Formula & Space group & System & Functional & Remark & Result & expt. \\
\hline
Co$_{3}$SiGe$_{2}$ & P$\bar{3}$m1 & - & MS2 & - & magnetic moment per atom 0.5 Bohr magnetons per atom & - \\
Re$_{2}$Mo$_{3}$S$_{7}$Te$_{3}$ & Cm & - & SOGGA & - & mean density of states in a window of roughly ±0.4 eV centred on E$_{F}$ 0.204 states/eV per atom & - \\
AlInS$_{2}$ & I4/mcm & (1 0 0) face, 3.9 Å thick film & HSE06 & doubtful: it includes the strain energy of another functional's geometry & surface energy 0.2 J m⁻² & - \\
Mg2Pt9Ag & P4/mmm & In substituting for Mg, 1 in 8 & r2SCAN & - & substitution energy 0.9 eV & - \\
PdRb$_{2}$Cl$_{3}$I & Amm2 & - & r2SCAN+rVV10 & - & E$_{form}$ -1.6 eV/atom & - \\
AlGaBAs$_{3}$ & Imm2 & - & r2SCAN & - & directionally averaged hole effective mass (harmonic mean) 0.199 m₀ & - \\
Pd$_{2}$Sr$_{3}$As$_{3}$ & P2$_{1}$/m & - & OFR2 & - & mean density of states in a window of roughly ±0.4 eV centred on E$_{F}$ 0.367 states/eV per atom & - \\
Pt$_{2}$SnTiSe$_{8}$ & P$\bar{1}$ & antimony substitutional on platinum, substitution level 1/4 & r2SCAN+SOC & doubtful: it includes the strain energy of another functional's geometry & substitution energy 0.7 eV & - \\
ZnHg$_{2}$STe$_{2}$ & Cm & neutral mercury antisite on the tellurium site (site 3 of 4), 36-atom simulation cell & HSE06 & - & calculated largest eigenvalue gap in the neighborhood of the Fermi level 0.265 eV; calculated occupied-unoccupied gap 0.254 eV & - \\
SnGe$_{3}$ & Cmcm & (0 0 1) face, H-capped slab of thickness 6.3 Å & vdW-DF3-opt1 & - & electron affinity χ 3.8 eV & - \\
RuLa$_{2}$SrO$_{6}$ & R$\bar{3}$ & fluorine substitutional on oxygen, substitution level 1/24 & r2SCAN & - & cell spin magnetic moment 7 μ_B; highest spin moment of any atom 1.340 μ_B & - \\
Mn$_{3}$RhTe$_{8}$ & - & neutral rhodium antisite on the manganese site in a sheet, 36-atom simulation cell & HISS & doubtful: this k-mesh is coarse for a metal & E$_{vac}$ − E$_{F}$ 5.1 eV & - \\
AlRh$_{2}$Ta & I4/mmm & (1 0 0) face, 4.0 Å thick film & LDA & - & calculated band-gap energy 0.0 eV & - \\
Al$_{4}$Pd$_{3}$Ir & R3 & platinum substitutional on iridium, substitution level 1/4 & PET-OMAD-S (machine-learned potential) & - & substitution energy -0.6 eV & - \\
Al$_{2}$CO & I$\bar{4}$2d & sulfur substitutional on oxygen, substitution level 1/8 & MS2 & doubtful: it includes the strain energy of another functional's geometry & substitution energy 4.2 eV & - \\
In2S3 & R-3c & Sb substituting for S, 1 in 24 & HSE06 & - & calculated largest eigenvalue gap in the neighborhood of the Fermi level 0.661 eV; calculated occupied-unoccupied gap 0.661 eV; cell spin magnetic moment 1 μ_B; highest spin moment of any atom 0.327 μ_B & undoped In2S3 (β, I41/amd): band gap = 2.1 eV (indirect) \\
V$_{2}$NbC$_{2}$ & R$\bar{3}$m & neutral vanadium vacancy defect, 35-site supercell, all Δμ = 0 relative to the elemental phases & BEEF-vdW & doubtful: it includes the strain energy of another functional's geometry & formation energy 3.9 eV & - \\
PtSeO$_{4}$ & Cmcm & - & PBE0-1/3 & - & calculated band-gap energy 3.2 eV & - \\
Sc$_{4}$SeS$_{3}$Te$_{2}$ & Cm & - & r2SCAN+rVV10 & - & ρ 4.175 g/cc; avg. NN distance r$_{NN}$ 2.663 Å; a-axis lattice constant 19.02 Å; lattice parameter b 3.850 Å; c lattice constant 6.671 Å; β angle of the conventional unit cell 96.70 deg & - \\
AlB2-type TiB2 & P6/mmm & (10-11) surface, 6.1 Å film & r2SCAN & - & surface energy 3.2 J m⁻² & - \\
CoMgLi$_{2}$F$_{6}$ & R3 & zinc substitutional on lithium (6-fold site), substitution level 1/8 & PBEsol & - & substitution energy 3.2 eV & - \\
CsTiTe2 & C2/c & (001) surface, 8.8 Å film & r2SCAN+D3(BJ) & - & highest spin moment of any atom 0.988 μ_B & - \\
Al$_{4}$AuCaGe$_{2}$ & R$\bar{3}$m & neutral germanium vacancy defect, 32-site supercell, all Δμ = 0 relative to the elemental phases & r2SCAN+SOC & - & formation energy 2.2 eV & - \\
PbSnS2 & Pmmn & (100) surface, 4.1 Å film & PBEsol & - & avg. NN distance r$_{NN}$ 2.624 Å; vertical distance between the film's topmost and bottommost nuclei 2.080 Å; minimum nearest-neighbour distance 2.592 Å & - \\